bare Cu(111), surface Cu atom (bonded to 9 Cu, and to O of the adsorbate; 0.1 Å above the adsorbate-free surface's top heavy atom; one of 3 alike) beside the adsorbed product of the step MoO2Cl2 → MoOCl2* + O*, coverage 1.14 per nm² by RPBE ΔSCF on r2SCAN+rVV10 geometries (remark: its lab check passed, but had no case like this; not fully relaxed in its magnetic state; the product may have lower forms) -> core-level Cu 2p3/2 binding energy (from the Fermi level, calibrated to one measured line) 932.40 eV, core-level Cu 2p3/2 binding-energy shift (relative to the substrate's own line) -0.41 eV